DFT results

crystal & space group & system & theory & remark & p-orbital spin population in the atom's PAW sphere [electrons] \\
\hline
Hf1 O4 Zr1 & Pc & pair made of substitutional fluorine on the oxygen site and substitutional titanium on the hafnium site (FO–TiHf), polar orthorhombic phase, Hf and Zr in alternate (001) planes, charge +2, spin 1/2, on the O site with 1 Hf and 2 Zr at a mean 2.11 Å, about C1 symmetry, nucleus: O with 1 Ti at 2.10 Å, 1 Hf at 2.16 Å, 1 O at 2.22 Å and 1 Zr at 2.36 Å, with the most spin & HSE06 & - & 0.494 \\
monoclinic HfO2 & P21/c & La on Hf's site next to Zr on Hf's site, charge +2, spin 3/2, about C1 symmetry, nucleus: O with 3 Hf at 2.13 to 2.28 Å and 1 O at 2.37 Å, with the most spin & HSE06 & - & 0.650 \\
monoclinic ZrO2 & P21/c & Rh on Zr's site, charge 0, spin 1/2, about C1 symmetry, nucleus: O with 1 Rh at 1.97 Å and 2 Zr at 2.17 to 2.21 Å, 1.97 Å from the atom with the most spin & HSE06 & - & 0.081 \\
wurtzite AlN & - & substitutional ruthenium on the aluminum site (RuAl), charge -1, spin 1, about C3v symmetry, nucleus: N with 4 Al at 1.86 to 1.89 Å, 4.8 Å from the atom with the most spin, mean of 6 alike & HSE06 & the ground state is unsure & 0.004 \\